Simulation summary

r2SCAN+rVV10 run on HgAu2SnSe3S [Cm] finished: formation energy per atom = -0.1 eV atom⁻¹
vdW-DF3-opt2 run on CdSb₄Te₇ [#164] finished: formation energy per atom = -0.1 eV atom⁻¹
DFT (r2SCAN) run on V₇₂MnGe₂₃N₂₄ [#42] finished: formation energy per atom = -0.8 eV atom⁻¹
DFT (r2SCAN) run on Tm2CoSi2 [C2/m] finished: formation energy per atom = -0.8 eV atom⁻¹
r2SCAN+rVV10 run on HfTe₄ [#11] finished: formation energy per atom = -0.6 eV atom⁻¹
r2SCAN+rVV10 run on ordered Hg₀.₂Cd₀.₈Te [#82] finished: formation energy per atom = -0.4 eV atom⁻¹
DFT (r2SCAN) run on Sc6Cu2O [P21/c] finished: formation energy per atom = -0.9 eV atom⁻¹
DFT (r2SCAN) run on K4CdV5O15Cl [P4] finished: formation energy per atom = -2.5 eV atom⁻¹
r2SCAN+rVV10 run on TlSe-type In₀.₅Ga₀.₅Te finished: formation energy per atom = -0.3 eV atom⁻¹
DFT (r2SCAN) run on Ti₇NbC₈ [#225] finished: formation energy per atom = -1.0 eV atom⁻¹
DFT (r2SCAN) run on K₂Dy₄Cu₄S₉ [#12] finished: formation energy per atom = -1.7 eV atom⁻¹
DFT (r2SCAN) run on Li₂CdSi [#194] finished: formation energy per atom = -0.2 eV atom⁻¹
DFT (r2SCAN) run on ZrFe₃ [#156] finished: formation energy per atom = -0.1 eV atom⁻¹
DFT (r2SCAN) run on pseudowollastonite-type SrGeO3 [C2/c] finished: formation energy per atom = -2.5 eV atom⁻¹
DFT (r2SCAN) run on Sr2VO4Cl [Pbcm] finished: formation energy per atom = -3.1 eV atom⁻¹
r2SCAN+rVV10 run on thiospinel CuIr₂S₄ [#227] finished: formation energy per atom = -0.5 eV atom⁻¹